Q: What does r2SCAN+rVV10 give for a single S atom adsorbed on free-standing puckered SnS monolayer (remark: one charge is never the lowest in HSE06 (negative U); such values missed their lab check)?
A: The E(+1/0) - E_VBM is -0.14 eV, the donor ionization energy (+1/0) is 2.01 eV, the absolute (+1/0) transition level (vacuum level = 0) is -5.10 eV, the acceptor ionization energy (0/-1) is 1.51 eV, the E_CBM - E(0/-1) is 0.36 eV and the absolute (0/-1) transition level (vacuum level = 0) is -3.45 eV.

Task: estimate the rev-vdW-DF2 result for the reaction Al(Me-amd)* → Al* + Me-amd* on Al-terminated θ-CuAl2(001) precovered with 10.9 Al per nm² (1.46 nm² cell, Me-amd: N,N'-dimethylacetamidinate) (remark: this method missed its lab check on clean surfaces' barriers; the surface itself rearranges; the saddle has no imaginary mode on a rigid slab).
Answer: energy barrier for the surface reaction from the adsorbed initial state 0.60 eV

Q: What does detailed balance with unit sticking on optB88-vdW//rev-vdW-DF2 give for SiBr3I adsorbed on Si-terminated ZrSi2(021) (axes c < a < b) (remark: the same calculation in rev-vdW-DF2 missed its lab check on binding energies)?
A: The log10 of the desorption rate constant in s⁻¹ at 200 °C is 8.4, the log10 of the desorption rate constant in s⁻¹ at 300 °C is 9.8 and the log10 of the desorption rate constant in s⁻¹ at 400 °C is 10.8.

Task: estimate the r2SCAN-D4//PBE0-D3(BJ) result for the gas-phase reaction Al(CH2CHCH2)I2 → AlI + CH2CHCH2I (remark: not checked against measurements).
Answer: ΔrH(298 K) 274.1 kJ mol⁻¹

Q: What does rev-vdW-DF2//r2SCAN+rVV10 give for the reaction HfCl4 → HfCl3* + Cl* at a full inhibitor layer of benzenethiol (bound by PhSH → C6H5* + S* + ½ H2; 2.0 per nm²) on W(110) (clean surface) (supercell area of 1.48 nm²) (remark: not checked against measurements)?
A: The energy of the transition state with respect to the separated reactants is -0.93 eV, the surface reaction barrier starting from the adsorbed state is 0.17 eV, the ΔETS = ETS(with inhibitor) − ETS(without inhibitor), best site on each surface is 1.69 eV and the ΔE_rxn (separated reactants → adsorbed products) is -1.02 eV.

Q: What does rev-vdW-DF2 give for AlH(N(CH3)2)2 adsorbed on Al-terminated RuAl(100) (remark: this method missed its lab check on binding energies)?
A: The ΔG_ads (harmonic approximation, 200 °C, 10 Pa) is -1.73 eV, the ΔG_ads (harmonic approximation, 300 °C, 10 Pa) is -1.40 eV and the ΔG_ads (harmonic approximation, 400 °C, 10 Pa) is -1.09 eV.

Q: What does r²SCAN give for a magnesium atom occupying a silicon lattice site complexed with an interstitial hydrogen atom in alpha-quartz silica in #154 (charge -1, C1 symmetry, local vibrational mode: the 3rd highest of 3, mostly of atoms other than the defect's H, in a phonon gap)?
A: The fraction of the mode's kinetic energy on one O atom 0.98 Å from the defect H atom is 0.53 and the kinetic energy fraction of the mode localized on a Si atom near the defect is 0.38.

Task: estimate the transition-state theory on ωB97M-V//r2SCAN+rVV10 result for the ligand transfer F* + SiCl4 → Cl* + SiFCl3, which hands Cl to a top La atom (originally bonded to 9 F; already with 2 Cl in place of as many F) on LaF3(0001) (1.33 nm² cell) (remark: r2SCAN+rVV10 missed its lab check on barriers; a higher saddle may lie on the way; other bonds change too).
Answer: log10 of the gas-surface reaction rate per open site in s⁻¹ at 1 Torr and 150 °C, gas phase as the initial state 0.8, log10 of the gas-surface reaction rate per open site in s⁻¹ at 1 Torr and 250 °C, gas phase as the initial state 0.9, log10 of the gas-surface reaction rate per open site in s⁻¹ at 1 Torr and 350 °C, gas phase as the initial state 0.9, log10 k (k in s⁻¹) at 150 °C, starting from the adsorbed state 4.6, log10 k (k in s⁻¹) at 250 °C, starting from the adsorbed state 6.0 and log10 k (k in s⁻¹) at 350 °C, starting from the adsorbed state 6.9